gas-phase addition of SiH2Cl2 to MoO2I2 to form MoO(SiH2ClO)ClI2 / transition-state theory with Eckart tunneling on ωB97M-V//ωB97X-D3(BJ) (remark: not checked against measurements; may be far slower at low pressure) / decadic logarithm of the fraction of reactive collisions in the infinite-pressure limit at 100 °C -17.0 / decadic logarithm of the fraction of reactive collisions in the infinite-pressure limit at 200 °C -14.7 / decadic logarithm of the fraction of reactive collisions in the infinite-pressure limit at 300 °C -13.2 / decadic logarithm of the fraction of reactive collisions in the infinite-pressure limit at 400 °C -12.1
reaction [Zn(H2O)6]²⁺ + C3H5NO2S²⁻ ⇌ [Zn(C3H5NO2S)(H2O)2] + 4 H2O in aqueous solution, ligand, in any protonation state: L-cysteinate / ωB97M-V/SMD//B3LYP-D4 with 12 explicit outer waters plus a DLPNO-CCSD(T) correction found without them (remark: the same calculation in ωB97M-V/SMD missed its lab check; the method's mean absolute error on like measurements is 2.3 log units) / common logarithm of the equilibrium binding constant at 25 °C 15.8
gas-phase formation of Al(CH3)2I and SiH3I from AlH(CH3)2 and SiH2I2 via ligand exchange / transition-state theory with Eckart tunneling on r²SCAN-D4//ωB97X-D3(BJ) (remark: not checked against measurements; overstated, as the saddle lies below the reactants) / log10 k at 100 °C (high-pressure limit, k in cm³ molecule⁻¹ s⁻¹) -13.5 / log10 k at 200 °C (high-pressure limit, k in cm³ molecule⁻¹ s⁻¹) -13.8 / log10 k at 300 °C (high-pressure limit, k in cm³ molecule⁻¹ s⁻¹) -13.9 / log10 k at 400 °C (high-pressure limit, k in cm³ molecule⁻¹ s⁻¹) -14.0
a free-standing (001) film of 6 cation layers cut from polar orthorhombic (Pca21) ZrO2, polar axis c, with 3 H2O taken up on each face per 27 Å² cell, faces named by its polarization as cut / r²SCAN+rVV10 (remark: not checked against measurements; the film left that phase as it relaxed, and what it became depends on the search) / surface excess energy per unit area relative to the parent crystal and gaseous H2O at 0 K, averaged over both sides -0.523 J/m2 / E − E_ref (ref.: bulk monoclinic P21/c with isolated H2O at 0 K) -110.4 meV per cation
pair of neutral H and Mn atoms in vacuum, most stable electronic state found, E = 0 for the dissociated atoms / scalar-relativistic PBE0 (remark: not checked against measurements) / pair interaction energy at an interatomic distance of 1.2 Å 0.018 eV / pair interaction energy at an interatomic distance of 1.3 Å -0.792 eV
amorphous In-Ga-Zn oxide (In:Ga:Zn = 4:1:1), In atom (neighbours O at 2.12, 2.15, 2.15 and 2.26 Å; H at 1.79 Å; nearest metal Ga at 3.08 Å; 1.79 Å from the defect) at an O vacancy holding one H (charge +1; as H on metal; the missing O was bonded to 4 In; nearest metals In at 2.0 Å, In at 2.3 Å, In at 2.6 Å, In at 2.6 Å and In at 3.5 Å) / HSE06 ΔSCF on r²SCAN geometries (remark: not checked against measurements; a learned potential made the glass; without the cell's charged background, about 0.2 eV higher per unit of positive charge) / In 3d core-level binding energy shift relative to the In average in the defect-free film 0.08 eV
pair of neutral Cu and Zr atoms in vacuum, lowest unrestricted SCF solution located / scalar-relativistic r²SCAN / net number of unpaired electrons at 0.25 Å 1 / net number of unpaired electrons at 0.3 Å 1 / net number of unpaired electrons at 0.35 Å 1 / net number of unpaired electrons at 0.4 Å 1 / net number of unpaired electrons at 0.45 Å 1 / net number of unpaired electrons at 0.5 Å 1
otherwise H-terminated Si(001)-(2×1), reaction B2H6(g) → BH3* + BH3(g) (dissociative adsorption; one BH3 stays on the Ga atom) at the two atoms of one dimer (bare Si and bare Ga), 2.36 nm² supercell / RPBE//r²SCAN+rVV10 (remark: r2SCAN+rVV10 missed its lab check on barriers; the products lie above the transition state; the saddle covers only part of the step) / ΔE‡ (from the adsorbed state) 0.34 eV / ΔE‡ measured from the infinitely separated reactants 0.46 eV / E_a,overall incl. desorption (largest energy increase from any state to a later one) 0.62 eV
β-trisilicon tetranitride (P63/m), Ag at an interstitial site, dopant-favourable growth limit, μ_Ag − μ_Ag(elemental) = 0 eV / r²SCAN with HSE06 band edges (remark: a lower state may be missing; an unsure finite-size correction; not checked against measurements) / charge-state -4 formation energy (E_F at the VB maximum) 26.72 eV
Cl-passivated Si(100)-2×1 with each dimer atom bonded to one Cl, reaction Si2H6 → SiH2(SiH3)* + H* (opening one of the surface's Si-Si bonds), 1.18 nm² supercell, gas pressure 10 Pa / transition-state theory on r²SCAN+rVV10 (remark: this method missed its lab check on sticking probabilities; a higher saddle may lie on the way; a lower, reacted state exists; with estimated vibrations) / log10(ν / s⁻¹) of the reaction out of the adsorbed state at 250 °C 11.1 / log10 of the forward rate constant from the adsorbed state (s⁻¹) at 250 °C -9.4
clean (110) facet of Mo, tetrakis(dimethylamido)hafnium adsorbed on a full inhibitor layer of bis(dimethylamino)dimethylsilane (bound by SiMe2(NMe2)2 → SiC6H17N2* + ½ H2; 2.0 per nm²), surface cell area 1.54 nm² / r²SCAN+rVV10 (remark: not checked against measurements) / ΔE_ads for the molecularly adsorbed state (negative = stable) -0.68 eV
α-lanthanum carbide, r²SCAN geometry / r²SCAN + SOC / mean Fermi velocity v_F 8.51 ×10⁵ m/s